Computed values

MACE-MPA-0 (machine-learned potential) run on Cd5Se3Te2 (space group R3m), uniaxial strain ∥ [0001]: +1.5%, transverse dimensions constant (remark: without LO-TO splitting) finished: maximum zone-center phonon frequency (no LO-TO splitting) = 174 cm^-1
HISS run on Y2AlSi2 (yttrium aluminum silicide) (space group Immm) (remark: without LO-TO splitting) finished: maximum zone-center phonon frequency (no LO-TO splitting) = 403 cm^-1